{"formula": "chalcopyrite copper indium disulfide", "sg": "I-42d, tetragonal", "xc": "r²SCAN+rVV10", "net magnetization [μB/atom]": 0.00}
{"formula": "orthorhombic Ga2Rh2Ca", "sg": "Fddd, orthorhombic", "xc": "DFT (r2SCAN)", "net magnetization [μB/atom]": 0.00}
{"formula": "rhombohedral Mo7N13", "sg": "R3m, rhombohedral", "xc": "r²SCAN+rVV10", "net magnetization [μB/atom]": 0.00}
{"formula": "monoclinic BaK2B3CN2", "sg": "C2, monoclinic", "xc": "r²SCAN+rVV10", "remark": "the magnetic order is undecided", "net magnetization [μB/atom]": 0.09}